## Be<sub>16</sub>Ge<sub>8</sub>Si<sub>8</sub>P<sub>31</sub>N [P1]
r²SCANh results
calculated band gap: 1.63 eV

## TiTaN [P3m1]
r²SCAN+rVV10 results
net magnetic moment: 0.00 μB per atom